Computed values

| Crystal | Symmetry | System | Method | Remark | Result | observed |
|---|---|---|---|---|---|---|
| amorphous 4:1:1 indium-gallium-zinc oxide | - | In atom (neighbours O at 2.07, 2.12, 2.13, 2.13 and 2.32 Å; nearest metal Zn at 3.10 Å; 4.06 Å from the defect) at an O vacancy (charge +1; the missing O was bonded to 2 In and 1 Ga; nearest metals In at 1.9 Å, In at 2.0 Å, Ga at 2.8 Å, In at 3.2 Å and In at 4.0 Å) | LAK on r2SCAN geometries | a learned potential made the glass; it may ionize in a larger cell; this form is never the stable one in HSE06 | l = 0 component of the spin population in the atom's PAW augmentation sphere 0.004 electrons; atomic p spin population (PAW sphere) 0.002 electrons; net spin of d character in the atom's projector augmented-wave sphere 0.001 electrons | - |
| methylated amorphous SiO2 (a model of SiOCH), with 2.8 Si-CH3 and 1.4 OH per nm², carrying the product of O-H* + RuCp2 → O-Ru(C5H5)* + CpH | - | reaction Ru(C5H5)* + H2 → RuH(C5H5)* + H* (with that H on an atom that held the fragment), in-plane cell area 1.45 nm² | rev-vdW-DF2//r2SCAN+rVV10 | not checked against measurements; one patch of a glass that a learned potential made; the slab may have a lower form | energy barrier with respect to the adsorbed state 0.97 eV; saddle-point energy relative to the isolated reactants 0.57 eV; reaction energy to the adsorbed products, relative to the separated reactants 0.50 eV | - |
| Σ51 [1-10] symmetrical tilt boundary on the (551) plane in f.c.c. gold | - | - | RPBE | not checked against measurements; a lower structure may exist; the work of separation may be too high; may not be converged | work of separation 0.94 J/m² | - |
| an isolated pair of neutral Li and Sb atoms | - | lowest electronic state found | scalar-relativistic r2SCAN | - | highest occupied one-electron energy level at an internuclear separation of 0.1 Å -8.10 eV; highest occupied one-electron energy level at an internuclear separation of 0.125 Å -8.04 eV; highest occupied one-electron energy level at an internuclear separation of 0.15 Å -8.02 eV; highest occupied one-electron energy level at an internuclear separation of 0.2 Å -7.60 eV; highest occupied one-electron energy level at an internuclear separation of 0.25 Å -6.92 eV; highest occupied one-electron energy level at an internuclear separation of 0.3 Å -6.85 eV | - |
| clean Si(001)-2×1, with its top layer of As | - | reaction Sb2(g) → Sb2* (adsorption of a growth species), 2.36 nm² cell | RPBE//r2SCAN+rVV10 | not checked against measurements; includes a rearrangement of the surface | Ead (< 0 for a bound adsorbate) -1.51 eV | - |
| amorphous Ga2O3 | - | reaction Ga-O + H2O → Ga-OH + H-O of one molecule with one Ga-O bond, at one 1.84 Å bond picked as typical, with the attacked Ga bonded to 4 O, and the leaving O to 3 Ga at angles of 114° and 114° to the bond, in the product | r2SCAN+rVV10 | a learned potential made the glass; other bonds change too; the attacked bond doesn't fully break | d(Ga–O) between the attacked and leaving atoms 1.91 Å; r(Ga_attacked–O_molecule) 1.95 Å; d(O_molecule–H_transferred) 3.55 Å; distance d(O–H) between the leaving and transferred atoms 1.00 Å | - |
| gas-phase dissociative electron attachment e⁻ + MoCl3(NCMe)2 → MoCl3(NCMe)⁻ + MeCN | - | NCMe: acetonitrile | r2SCAN-D4//ωB97X-D3(BJ) | not checked against measurements | thermodynamic energy threshold E_thr at 0 K -1.06 eV | - |
| AlMe2Cl adsorbed on bare β-Si3N4(10-10) | - | coverage 0.76 per nm², reacted: split into AlCH3 (on N), CH3 (on Si) and Cl (on Si), 1 Al-C and 1 Al-Cl bonds opened | RPBE-D3//r2SCAN+rVV10 | not checked against measurements | reactive adsorption energy (against half a free [AlMe2Cl]2 molecule) -6.28 eV | - |
| aqueous cleavage of the Si-N bond of Si(NH2)2-NH in the ring Si(NH2)2NH(SiH2NH)2 (a cluster model of silicon nitride) by water | - | associative reaction in pure water with 3 more waters included explicitly | ωB97M-V/SMD//B3LYP-D4 | this method missed its lab check | Gibbs free energy of the reactant complex relative to the separated reactants at 25 °C 14.5 kJ/mol; ΔG‡(TS1) vs. separated reactants (Si–O formation, 25 °C) 78.9 kJ/mol; ΔG for forming the first intermediate, an adduct, from the separate reactants at 25 °C 2.4 kJ/mol; ΔG of TS2 vs. separated reactants (H transfer, 25 °C) 37.8 kJ/mol; Gibbs free energy change from the separated reactants to the second intermediate, an adduct, at 25 °C 35.9 kJ/mol; G(product complex) − G(separated reactants) at 25 °C -40.2 kJ/mol | - |
| Zr_Hf at the head-to-tail 90° (011) DW in o-Hf0.5Zr0.5O2 (Pca21) | - | a twin that exchanges b and c, by the operation (a,c,b), cations ordered in planes that alternate along a, charge 0, defect at (0, 0, 0) of the non-polar parent's cell, one defect per 75 Å² of wall | PBEsol on r2SCAN+rVV10 geometries | not checked against measurements | E_bind (defect–wall, positive when attractive) 0.002 eV; abs(E_domain 1 − E_domain 2) of the defect 0.000 eV | - |
| Cu (701) | #225 | non-reconstructed, misoriented from the (100) plane | RPBE on rescaled PBEsol geometries | not checked against measurements | vacuum work function 4.24 eV | Cu (Fm-3m): work function 4.59 eV |
| Si(110), with one F on each top Si atom | - | etch step (*Si)(*SiF)2SiF + H2O(g) → (*Si)(*SiF)SiF(OH) + *SiHF (H2O breaking the Si-Si chain bond), 1.25 nm² cell | HSE06-D3(BJ)//r2SCAN+rVV10 | its k-points omit Γ, so the gap may be too wide | calculated electronic gap of the starting thin slab model, counting surface states 2.43 eV; E_HOMO − E_vac of the slab before reaction -7.38 eV; vacuum-aligned LUMO level of the starting slab -4.95 eV; calculated gap between the highest occupied and lowest unoccupied levels of the thin slab at the TS, including surface states 2.24 eV; calculated E_gap (thin slab, incl. surface states, products adsorbed) 2.44 eV | - |
| the reaction NiI2* → NiI* + I* on Ni(111) | - | - | harmonic transition-state theory on optB88-vdW//rev-vdW-DF2 | the same calculation in rev-vdW-DF2 missed its lab check on barriers; the saddle has no imaginary mode on a rigid slab | log10 of the rate constant of the forward reaction in s⁻¹ at 200 °C 9.0; log10 of the rate constant of the forward reaction in s⁻¹ at 300 °C 9.6; log10 of the rate constant of the forward reaction in s⁻¹ at 400 °C 10.0; log10 of the site-normalized backward rate constant in s⁻¹ at unit coverages, 300 °C 11.6 | - |
| BN | #216 | C-on-B substitution, lowest formation energy configuration for each q | r2SCAN | not checked against measurements | relaxation volume for q = +1, EF at the VBM -1.1 Å^3; relaxation volume for q = +1, EF at the CBM -0.6 Å^3; dE_f/dε_∥ ((001) biaxial strain, tension positive, charge state +1, EF = E_VBM) 43 meV/%; dE_f/dε (uniaxial stress ∥ [110], tensile ε > 0, q = +1, EF = E_VBM) 22 meV/% | - |
| single gas-phase pair of neutral Si and Sb atoms | - | lowest electronic state found, head-on collision, vs. center-of-mass energy | scalar-relativistic Hartree-Fock | not checked against measurements | internuclear separation at closest approach for E = 1 eV 1.984 Å; internuclear separation at closest approach for E = 3 eV 1.843 Å; internuclear separation at closest approach for E = 10 eV 1.619 Å; internuclear separation at closest approach for E = 30 eV 1.357 Å; internuclear separation at closest approach for E = 100 eV 1.044 Å; internuclear separation at closest approach for E = 300 eV 0.799 Å | - |
| C14 WBe2 | P63/mmc | r2SCAN structure | PBEsol | - | resistivity–mean free path product for transport along a, constant-λ approximation 19.8 ×10⁻¹⁶ Ω m²; c-axis ρ₀λ figure of merit in the constant-mean-free-path approximation 12.9 ×10⁻¹⁶ Ω m²; ρλ (constant λ, from direction-averaged σ) 16.8 ×10⁻¹⁶ Ω m² | - |
| reaction TaNBr* → TaN* + Br* on N-terminated ε-TaN(10-11) | - | - | r2SCAN+rVV10//rev-vdW-DF2 | this method puts whole depositions too far uphill | reaction energy relative to isolated adsorbed species, without coadsorbate interactions 0.09 eV | - |
| SnO2:Ta (P42/mnm, 3.12% of Sn sites, [Ta] = 8.6×10²⁰ cm⁻³) | - | periodically doped with neutral impurities, r2SCAN cell parameters from before doping, excluding SOC | TASK on r2SCAN geometries | not checked against measurements | mean energy of the lowest Ta d level in the conduction band (above the valence band edge) 4.00 eV; bottom of the lowest Ta d level in the conduction band (above the valence band edge) 3.93 eV; top of the lowest Ta d level in the conduction band (above the valence band edge) 4.07 eV; filling of the lowest Ta d level in the conduction band 0.0 %; share on Ta of the lowest Ta d level in the conduction band 65 % | - |
| Cu2O | #224 | Ga-on-Cu substitution | r2SCAN with HSE06 band edges | not converged with the cell's size; spin-orbit coupling matters here, and is left out; a charge may not be stable | (+2/+1) CTL above the VBM 0.24 eV; (+2/+1) CTL below the CBM 1.79 eV | - |
| two-step (AB) thermal ALD of Mo on single-crystal Mo(110), A = MoF5, B = H2 | - | doses: 10 Pa for 2 s then 100 Pa for 10 s, with 5 s purges | a mean-field microkinetic model on optB88-vdW//rev-vdW-DF2 (worse than guessing on published processes) | this model missed its lab check; near this end, growth that counts as self-limited may still rise with the dose | maximum ALD window temperature in a 50–400 °C scan 400 °C | - |
| H-free amorphous silicon oxycarbide with 9 at.% C (Si42C10O64 model) | - | one Kr atom, at the migration bottleneck of one glass model, inside a ring with 12 Si, 1 C and 11 O members, centred 2.78 Å from the nearest atom before gas insertion, tightest contact 2.90 Å from guest Kr to host O | r2SCAN on r2SCAN+rVV10 geometries | not checked against measurements; the glass is a bond-switching model | bottleneck energy of the easiest permeation path through the glass, relative to the permeant in vacuum 0.30 eV; activation energy for diffusion, from the most stable site to the top of the easiest path through the glass 0.39 eV | - |
| the gas-phase reaction SiI3N(CH3)2 → SiIN(CH3)2 + I2 | - | - | r2SCAN-D4//PBE0-D3(BJ) | not checked against measurements | molar reaction enthalpy at 298 K 273.2 kJ/mol | - |
| second transition state in the aqueous cleavage of the In-O bond of In(OH)2(H2O)-OSi(OH)3 (a cluster model of a silicate of In) by F⁻ | - | 3 further explicit waters, etchant at 1 mol/L, a path on which the metal first binds the new group; at this point: 2 H transfers | ωB97M-V/SMD//B3LYP-D4 | - | Wiberg bond order between the central In and the leaving O 0.30; IAO partial charge of the central In 1.59 e; IAO atomic charge on the departing O atom -1.01 e | - |
| Yb-doped wurtzite GaN with Yb on 33.3% of cation sites | - | fully relaxed, single Ga32Yb16N48 SQS, single domain | r2SCAN | not checked against measurements | piezoelectric tensor element e33 1.76 C m⁻²; piezoelectric tensor element e31 -0.58 C m⁻²; piezoelectric tensor element e15 -0.29 C m⁻²; effective piezoelectric stress coefficient e31,f of a clamped film -1.53 C m⁻² | - |
| the reaction CHOH* → CH* + OH* on Al-terminated Al3Ti(110) | - | - | harmonic transition-state theory on rev-vdW-DF2 | this method missed its lab check on barriers | log10 of the rate constant of the forward reaction in s⁻¹ at 200 °C 13.0; log10 of the rate constant of the forward reaction in s⁻¹ at 300 °C 13.0; log10 of the rate constant of the forward reaction in s⁻¹ at 400 °C 13.0; log10 of the site-normalized backward rate constant in s⁻¹ at unit coverages, 300 °C -4.0 | - |
| monoclinic HfO2 | P21/c | W on Hf's site, charge +1, spin 1/2, about C1 symmetry, nucleus: Hf with 7 O at 2.03 to 2.24 Å, 3.3 Å from the atom with the most spin | r2SCAN on HSE06 geometries | - | integrated spin magnetization in the atom's Voronoi volume 0.001 electrons | - |
| gas-phase dissociation AuMe(PF3)⁻ → AuMe⁻ + PF3 | - | - | ωB97M-V//ωB97X-D3(BJ) | not checked against measurements | energy of dissociation at 0 K 1.32 eV | - |
| gaseous SnO(OH)2 | - | name: dihydroxooxotin | binary-encounter-Bethe (BEB) theory on Hartree-Fock orbitals with an ωB97M-V threshold | not checked against measurements | electron-impact ionisation rate coefficient for Maxwellian electrons at kT = 2 eV 1.3e-16 m³/s; electron-impact ionisation rate coefficient for Maxwellian electrons at kT = 3 eV 1.2e-15 m³/s; electron-impact ionisation rate coefficient for Maxwellian electrons at kT = 5 eV 8.6e-15 m³/s; electron-impact ionisation rate coefficient for Maxwellian electrons at kT = 10 eV 4.9e-14 m³/s | - |
| aqueous ligand substitution [Zr(OH)4(H2O)2] + CH4N2O → [Zr(CH4N2O)(OH)4(H2O)] + H2O | - | ligand, in any protonation state: urea | DLPNO-CCSD(T)/CBS//B3LYP-D4 plus ωB97M-V/SMD solvation with no outer waters | not checked against measurements, and ωB97M-V/SMD's mean absolute error on binding constants is 8.1 log units | log Keq at 25 °C 1.0 | - |
| pristine (100) surface of TiN | - | reaction MoO2Cl2 → MoO2Cl* + Cl* at a full inhibitor layer of diethyl sulfide (bound by Et2S → C2H5S* + C2H5*; 2.2 per nm²), in-plane cell area 1.78 nm² | r2SCAN+rVV10 | its electronic state is in doubt | QTAIM charge of the reacting Ti atom at the transition state 1.95 e; QTAIM charge of the reacting Mo atom at the transition state 2.19 e; QTAIM charge of the reacting Cl atom at the transition state -0.64 e | - |
| SiCH3(ads) on (Co,Si)-terminated CoSi(100) with O preadsorbed at 7.7 nm⁻² | - | slab cell with a surface area of 1.17 nm² | r2SCAN+rVV10//rev-vdW-DF2 | the same calculation in rev-vdW-DF2 missed its lab check on clean surfaces; the surface itself rearranges; the energy of spin polarization is rev-vdW-DF2's; the layer rearranges into a lower form than its reference; the slab's lower magnetic state isn't used | formation energy referenced to gas-phase CH4, SiH4 and H2 -0.72 eV; ΔE_ads relative to the clean surface (positive = weaker adsorption) -0.31 eV | - |
| zinc-blende GeSi | F-43m | Er on Si's site, ordered model, charge -1, Er relaxed off the site, no free-carrier scattering, 1e20 defects/cm³ | r2SCAN + T-matrix and Boltzmann transport | this method missed its lab check on dopants that give free carriers; the real, disordered material conducts heat much less well; rough, as an atom is too loosely held to be harmonic | avg. phonon-defect relaxation rate 1/τ_def (f = 0.5 THz) 0.36 ns⁻¹; avg. phonon-defect relaxation rate 1/τ_def (f = 1 THz) 390 ns⁻¹; avg. phonon-defect relaxation rate 1/τ_def (f = 1.5 THz) 180 ns⁻¹; avg. phonon-defect relaxation rate 1/τ_def (f = 2 THz) 59 ns⁻¹; avg. phonon-defect relaxation rate 1/τ_def (f = 3 THz) 120 ns⁻¹; avg. phonon-defect relaxation rate 1/τ_def (f = 4 THz) 110 ns⁻¹ | - |